interstitial N at the coincidence interface of RuAl(110) with Ti-terminated TiN(111), one solute atom per 1.64 nm², matched at 13:21 surface cells, rotated by 11.3°, TiN strained by 1.7% and -1.2%; DFT (r2SCAN) (remark: not checked against measurements; an idealized interface, with no sites tried inside the TiN; the conductor would break within itself first); interstitial-solute segregation energy to the RuAl fracture surface from bulk RuAl (negative for favorable segregation): -1.38 eV